Computed values

CaSb2Sr2 [No. 164]
functional: vdW-DF3-opt1
bulk elastic modulus: 35 GPa

LaN6Te2Y [No. 38]
functional: r2SCAN
N(E) within ~0.2 eV of E_F: 0.156 states/eV per atom

GeMoNbTi [No. 99]
functional: HSE06
bulk elastic modulus: 191 GPa

Zr2Cd [I4/mmm]
functional: PBEsol
heat of formation: -0.15 eV per atom

AsB4P2Sb [No. 38], P = 7.5 GPa
functional: PBEsol
average volume per atom: 12.9 Å3/atom

O8Si2TiW [No. 44]
functional: HISS
net magnetic moment μ: 0.17 μB/atom

epsilon-dititanium nitride [No. 136]
functional: r2SCAN
bulk elastic modulus: 215 GPa

wurtzite cadmium sulphide [No. 186], ε_[0001] = +3%, uniaxial
functional: r²SCAN+D3(BJ)
ΔE vs. the undeformed cell: 4.487 meV/atom
axial stress under uniaxial loading (tensile positive): 2.010 GPa

HgGa2Se2 [R-3m]
functional: mBEEF
CBM effective mass: 0.19 m0

ordered In0.5Ga0.5As0.75Sb0.25 [No. 156], biaxially strained by -0.5% in the (0001) plane
functional: r2SCAN
lattice strain perpendicular to the (0001) planes: 0.213 %

Nb5Ru [No. 123], ε_[100] = +1.6%, uniaxial
functional: PBEsol
average volume per atom: 16.9 Å3/atom

In3LaPt [No. 107], biaxially strained by +1% in the (001) plane
functional: r2SCAN
average volume per atom: 24.9 Å3/atom